Calculated properties

crystal & symmetry & functional & theoretical band gap [eV] \\
\hline
monoclinic TlPbCoCl$_5$ & C2/c & HSE & 4.1 \\